Simulation summary

HfCu4Be [R3m, no. 160] by r2SCAN meta-GGA => Hf 5d orbital occupancy per atom 3.2, mean energy of the filled hafnium 5d states measured from the Fermi level -3.16 eV, Cu 3d orbital occupancy per atom 9.7, mean energy of the filled copper 3d states measured from the Fermi level -3.75 eV
CrNi14Pt [P4/mmm] by r2SCAN meta-GGA => Cr 3d orbital occupancy per atom 5.2, mean energy of the filled chromium 3d states measured from the Fermi level -1.77 eV, Ni 3d orbital occupancy per atom 8.8, mean energy of the filled nickel 3d states measured from the Fermi level -2.29 eV, Pt 5d orbital occupancy per atom 9.0, mean energy of the filled platinum 5d states measured from the Fermi level -4.27 eV
CaCu2Si [Cmcm] by r2SCAN meta-GGA => Cu 3d orbital occupancy per atom 9.7, mean energy of the filled copper 3d states measured from the Fermi level -3.52 eV, Si 3p orbital occupancy per atom 3.8, mean energy of the filled silicon 3p states measured from the Fermi level -3.39 eV
Y4GaCTe [Cmcm] by r2SCAN meta-GGA => Y 4d orbital occupancy per atom 2.0, Ga 4s orbital occupancy per atom 1.2, mean energy of the filled gallium 4s states measured from the Fermi level -6.20 eV, Ga 4p orbital occupancy per atom 2.7, mean energy of the filled gallium 4p states measured from the Fermi level -1.48 eV, C 2p orbital occupancy per atom 3.3
Pd3Cu2Ag [P4/mmm, no. 123] by r2SCAN meta-GGA => Pd 4d orbital occupancy per atom 9.5, mean energy of the filled palladium 4d states measured from the Fermi level -2.35 eV, Cu 3d orbital occupancy per atom 9.8, mean energy of the filled copper 3d states measured from the Fermi level -2.08 eV, Ag 4d orbital occupancy per atom 9.8, mean energy of the filled silver 4d states measured from the Fermi level -4.33 eV
ScAu4Zn6 [P-6m2] by r2SCAN meta-GGA => Sc 3d orbital occupancy per atom 2.0, mean energy of the filled scandium 3d states measured from the Fermi level -1.98 eV, Au 5d orbital occupancy per atom 9.8, mean energy of the filled gold 5d states measured from the Fermi level -5.22 eV, Zn 3d orbital occupancy per atom 10, mean energy of the filled zinc 3d states measured from the Fermi level -7.63 eV
CeAc4N5 [I4, no. 79] by r2SCAN meta-GGA => Ce 5d orbital occupancy per atom 1.5, mean energy of the filled cerium 5d states measured from the Fermi level -2.79 eV, Ce 4f orbital occupancy per atom 1.0, mean energy of the filled cerium 4f states measured from the Fermi level -0.70 eV, Ac 6d orbital occupancy per atom 1.3, mean energy of the filled actinium 6d states measured from the Fermi level -2.71 eV
Mg2Nb2O7 [P-1] by r2SCAN meta-GGA => Nb 4d orbital occupancy per atom 2.5, mean energy of the filled niobium 4d states measured from the valence band edge -3.44 eV, O 2p orbital occupancy per atom 5.0, mean energy of the filled oxygen 2p states measured from the valence band edge -2.09 eV
Ac2Ni2Se [R-3m] by r2SCAN+rVV10 => Ac 6d orbital occupancy per atom 2.2, Ac 5f orbital occupancy per atom 0.4, mean energy of the filled actinium 5f states measured from the Fermi level -2.53 eV, Ni 3d orbital occupancy per atom 8.8, mean energy of the filled nickel 3d states measured from the Fermi level -1.90 eV, Se 4p orbital occupancy per atom 4.5
C7H4Cl5FOTi [P21/c, no. 14] by r2SCAN+rVV10 => Ti 3d orbital occupancy per atom 2.2, mean energy of the filled titanium 3d states measured from the valence band edge -2.71 eV, H 1s orbital occupancy per atom 0.7, mean energy of the filled hydrogen 1s states measured from the valence band edge -5.33 eV, C 2p orbital occupancy per atom 2.6, mean energy of the filled carbon 2p states measured from the valence band edge -4.61 eV
CaPbTi2O6 [Amm2] by r2SCAN meta-GGA => Pb 6s orbital occupancy per atom 1.8, mean energy of the filled lead 6s states measured from the valence band edge -5.19 eV, Pb 6p orbital occupancy per atom 0.9, mean energy of the filled lead 6p states measured from the valence band edge -3.18 eV, Ti 3d orbital occupancy per atom 2.0, mean energy of the filled titanium 3d states measured from the valence band edge -3.26 eV
Ca3B2N4 [Pnnm] by r2SCAN meta-GGA => B 2p orbital occupancy per atom 1.5, mean energy of the filled boron 2p states measured from the valence band edge -3.17 eV, N 2p orbital occupancy per atom 4.5, mean energy of the filled nitrogen 2p states measured from the valence band edge -2.38 eV
MgNiRh4Ga2 [P4/mmm, no. 123] by r2SCAN meta-GGA => Ni 3d orbital occupancy per atom 8.6, mean energy of the filled nickel 3d states measured from the Fermi level -2.48 eV, Rh 4d orbital occupancy per atom 8.5, mean energy of the filled rhodium 4d states measured from the Fermi level -2.60 eV, Ga 4s orbital occupancy per atom 1.2, mean energy of the filled gallium 4s states measured from the Fermi level -7.31 eV
Na3In3RuO8 [R-3m, no. 166] by r2SCAN meta-GGA => O 2p orbital occupancy per atom 5.0, mean energy of the filled oxygen 2p states measured from the valence band edge -3.75 eV
Ti6Ga5Al [C2/m, no. 12] by r2SCAN meta-GGA => Al 3p orbital occupancy per atom 2.3, mean energy of the filled aluminum 3p states measured from the Fermi level -3.23 eV
LaPdSbO6 [P312] by r2SCAN meta-GGA => La 5d orbital occupancy per atom 1.0, mean energy of the filled lanthanum 5d states measured from the valence band edge -2.91 eV, La 4f orbital occupancy per atom 0.2, mean energy of the filled lanthanum 4f states measured from the valence band edge -1.83 eV, Pd 4d orbital occupancy per atom 7.8, mean energy of the filled palladium 4d states measured from the valence band edge -3.39 eV